Compound & System & Functional & Remark & C_Q (e²qQ/h) of ¹¹⁵In [MHz] \\
\hline
amorphous InGaZnO4 & In atom (bonded to 6 O; 3.86 Å from the defect) at interstitial H (charge -1; as H on metal; nearest metals In at 1.8 Å, In at 1.9 Å, Ga at 3.1 Å, Ga at 3.2 Å and Zn at 3.4 Å) & LAK on r2SCAN geometries & such values missed their lab check, which had only other elements; a learned potential made the glass; usually not the lowest form at this charge; includes a lasting rearrangement of the glass & 162 \\